First-principles data

DFT-HSE06 run on AlGa4Zn3Ca2 [P-4m2, #115] (remark: doubtful) finished: DOS within ~0.4 eV of EF = 0.243 states/eV per atom
DFT-HSE06 run on TaMo2TiS8 [P-6m2, #187] (remark: doubtful: it includes the strain energy of another functional's geometry) finished: ΔEf = -1.1 eV atom⁻¹